CdGeSe3 [C2221] by DFT-HSE06 => theoretical least direct gap 2.40 eV
MgHgSn2P4 [I-4] by r2SCAN+rVV10 => theoretical least direct gap 0.98 eV